Calculated properties

* Sc2CoNi2Si (Cmcm), (112) surface: the study of adsorption in BEEF-vdW (on RPBE's structures) standard deviation of the nitrogen adsorption energy over the BEEF-vdW ensemble 0.31 eV